Computed values

| compound | system | method | remark | classical electron capture barrier at charge +3 from the configuration coordinate diagram [eV] | electron capture barrier from Marcus theory (initial charge state +3) [eV] |
|---|---|---|---|---|---|
| monoclinic hafnium dioxide | interstitial carbon atom (C_i), net spin moment: 1 μB for charge +3, 0 μB for charge +2, metastable defect configuration for charge +3 | DFT-HSE06 | one charge is never the lowest (negative U); such barriers missed their lab check, and real ones can be far lower | 1.63 | 2.13 |